Simulation summary

ordered In$_{0.5}$Al$_{0.5}$As$_{0.5}$Sb$_{0.5}$ in R3m, no. 160; optB88-vdW (remark: doubtful: it includes the strain energy of another functional's geometry); formation energy from the elements: -0.21 eV per atom
ordered AlP$_{0.5}$As$_{0.5}$ in P3m1, no. 156, neutral V$_{As}$ (site 2 of 2), 32-atom cell; PBEsol (remark: doubtful: the moment doesn't fit the electron count, so bands are partly filled on this k-mesh); total spin moment per cell: 0.777 μB; largest single-site spin moment (m$_{max}$): 0.141 μB
ZnSiO$_{3}$ (zinc metasilicate) in Ibam, no. 72, In$_{Si}$, 12.5% In; PBEsol; lattice parameter along the a axis: 9.357 angstrom; b-axis lattice constant: 11.04 angstrom; cell parameter along the c axis: 5.514 angstrom; ⟨d⟩ from the doped site to its 4 NNs: 2.015 angstrom; per-atom volume change ΔV/V$_{0}$: 1.261 %
InB3N4 in P-43m; PBEsol (remark: doubtful); direction-averaged hole mass m$_{h}$ (harmonic mean): 1.039 m₀
AlB$_{2}$N$_{3}$ in P3m1, no. 156; r2SCAN; volume: 7.4 Å^3/atom
AlCl3 in C2/m, neutral missing Cl atom (V_Cl) (site 1 of 2), 32-atom supercell at -1.5% (001) epitaxial strain; PBE+D3(BJ); theoretical widest DOS gap near the Fermi level E$_{F}$: 2.452 eV; theoretical HOMO-LUMO gap: 1.148 eV
AgAl (11$\bar{2}$0) in P$\bar{6}$m2, no. 187, 8.9 Å film; PBE; surface energy γ: 0.87 J m-2
TaV4, (110) film, about 8 Å thick ({321} on the underlying cubic axes), with Ti for the outermost V; PBE (remark: doubtful); nearest-neighbour separation between a substitutional atom and the host film: 2.485 angstrom